Simulation summary

r2SCAN predicts that ZnPbSeTe (P3m1, no. 156) (using the ZnHgSeTe cell parameters) has a calculated electronic band gap of 0.2 eV.
PET-MAD-S 1.6 (machine-learned potential) predicts that TiNb3WC5 (titanium niobium tungsten carbide) (R3m, no. 160) has a minimum optical phonon frequency ω_min at the Γ point (imaginary modes negative) of 73.25 cm-1.
SevenNet-l3i5 (machine-learned potential) predicts that Hg5S2Se2Te (Imm2, no. 44) has a minimum optical phonon frequency ω_min at the Γ point (imaginary modes negative) of 18.29 cm-1.
BLYP predicts that Cr2PCl (P-4m2, no. 115) has a largest local magnetic moment (spin contribution) of 4.066 μ_B.